First-principles data

rhombohedral nickel beryllium silicide Ni4Be3Si2 (space group #166) / DFT-PBEsol / net magnetic moment 0.00 μB per atom
orthorhombic Ba-Pb-Bi compound Ba2PbBi2 (space group #71) / r2SCAN+rVV10 / net magnetic moment 0.00 μB per atom
trigonal indium molybdenum nitride InMoN2 (space group #156) / DFT-PBEsol / net magnetic moment 0.00 μB per atom
hexagonal hafnium vanadium boride Hf2VB6 (space group #191) / r2SCAN+rVV10 / net magnetic moment 0.00 μB per atom
rhombohedral Ac-Pd compound Ac3Pd4 (space group #148) / DFT-r2SCAN / net magnetic moment 0.00 μB per atom
hexagonal yttrium monoaluminate (space group #185) / DFT-r2SCAN / net magnetic moment 0.00 μB per atom
tetragonal lutetium tantalum nitride Lu2Ta3N4 (space group #139) / DFT-r2SCAN / net magnetic moment 0.00 μB per atom
orthorhombic iridium telluride Ir2Te5 (space group #58) / r2SCAN+rVV10 / net magnetic moment 0.00 μB per atom
hexagonal Sc2SbTe (space group #194) / DFT-r2SCAN / net magnetic moment 0.00 μB per atom
Sr2Ac3N3H4 (space group I4/mmm) / DFT-r2SCAN / net magnetic moment 0.00 μB per atom
Lu2HfN3 (space group P-3m1) / DFT-r2SCAN / net magnetic moment 0.00 μB per atom
hexagonal iron molybdenum nitride FeMoN2 (space group #194) / DFT-r2SCAN / net magnetic moment 0.00 μB per atom
LaPtAl3 (space group I4mm) / DFT-r2SCAN / net magnetic moment 0.00 μB per atom
tetragonal Ca-Sn-Bi compound CaSnBi2 (space group #122) / DFT-r2SCAN / net magnetic moment 0.00 μB per atom
orthorhombic RbZnBrCl2 (space group #62) / DFT-r2SCAN / net magnetic moment 0.00 μB per atom
rhombohedral vanadium beryllium silicide V3Be7Si2 (space group #160) / DFT-r2SCAN / net magnetic moment 0.00 μB per atom
CaO2 (space group Pa-3) / DFT-r2SCAN / net magnetic moment 0.00 μB per atom
orthorhombic strontium protactinium phosphide Sr2PaP3 (space group #71) / r2SCAN+rVV10 / net magnetic moment 0.00 μB per atom
monoclinic Li-Mn-Sn compound Li3Mn3Sn2 (space group #12) / DFT-r2SCAN / net magnetic moment 0.42 μB per atom
tetragonal magnesium selenide Mg3Se4 (space group #113) / r2SCAN+rVV10 / net magnetic moment 0.00 μB per atom
Sn4Sb3 (space group R-3m) / rev-vdW-DF2 / net magnetic moment 0.00 μB per atom
B4CN2 (space group Imma) / DFT-r2SCAN / net magnetic moment 0.00 μB per atom
orthorhombic Fr2GeO3 (space group #64) / DFT-PBEsol / net magnetic moment 0.00 μB per atom
PtSi2 (space group Pa-3) / DFT-r2SCAN / net magnetic moment 0.00 μB per atom